DFT results

[In(CH3S)(H2O)5]²⁺(aq), octahedral, singlet, ligand bound by 1 thiol S; ligand, in any protonation state: methanethiolate; B3LYP-D4/C-PCM with 12 explicit outer waters; mean bond length from In to the ligand's thiol S: 2.477 Å; mean bond length from In to water: 2.254 Å; number of hydrogen bonds donated to the outer waters: 10; number of hydrogen bonds accepted from the outer waters: 4